Computed values

Ti5Sr3O12 in C2/c, No. 15 was studied in HSE, where its size of the largest magnetic moment inside any titanium atomic sphere equals 0.70 μB.

SrFe(SeO4)2 in P-1 was studied in HSE, where its size of the largest magnetic moment inside any iron atomic sphere equals 3.52 μB.